HSE12s gives the (110) face of La8PtAu2 (No. 12) (15.0 Å film) a theoretical VBM–CBM gap of 0.0 eV.

MACE-MPA-0 (machine-learned potential) gives a neutral S-on-Cd antisite (site 5 of 6) in Cd8S7Se (Pmm2) (32-atom cell, from the pure elements) an E_form of 2.9 eV.